Simulation summary

optB86b-vdW run on Pt5AgSi (P4/mmm), Ga substituting for Si, 1 in 4 (remark: doubtful: it includes the strain energy of another functional's geometry) finished: ΔE_sub = 1.1 eV
PBEsol run on güggenite (MgCu₂O₃), nitrogen substituting for oxygen (4-fold site), substituted fraction x = 1/24 finished: ΔE_sub = 3.5 eV
PET-OMat-S (machine-learned potential) run on ZrPt₂Se₆ (No. 164), hafnium substituting for zirconium, substituted fraction x = 1/4 (remark: doubtful: it includes the strain energy of another functional's geometry) finished: ΔE_sub = 0.0 eV
PBEsol run on Sr2CaPbSe4 (P2/m), Al substituting for Pb, 1 in 4 (remark: doubtful) finished: ΔE_sub = 1.1 eV
r2SCAN run on Zr5Pt3 (P63/mcm), Mo substituting for Zr (8-fold site), 1 in 20 finished: ΔE_sub = 0.4 eV
PBEsol run on Magnéli phase tetratitanium heptoxide, niobium substituting for titanium (site 4 of 4), substituted fraction x = 1/16 (remark: doubtful) finished: ΔE_sub = 1.7 eV
r2SCAN run on Sc₃Zr₅N₈ (No. 166), arsenic substituting for nitrogen (next to 3 Sc and 3 Zr), substituted fraction x = 1/16 finished: ΔE_sub = 4.5 eV
r2SCAN run on CaZrP₂ (No. 166), scandium substituting for zirconium, substituted fraction x = 1/7 finished: ΔE_sub = 0.3 eV
r2SCAN run on W4Ni3 (P1), Mo substituting for W (site 2 of 4), 1 in 16 finished: ΔE_sub = -0.2 eV
revTPSS run on InAlO₂ (No. 166), silicon substituting for aluminum, substituted fraction x = 1/7 (remark: doubtful: it includes the strain energy of another functional's geometry) finished: ΔE_sub = 1.2 eV
HSE06 run on Cd5STe4 (Cm), P substituting for Te (site 4 of 4), 1 in 12 (remark: doubtful: it includes the strain energy of another functional's geometry) finished: ΔE_sub = 2.2 eV
HSE06 run on Na₂ZnGe₂Se₆ (No. 69), arsenic substituting for selenium (2-fold site), substituted fraction x = 1/24 finished: ΔE_sub = 1.6 eV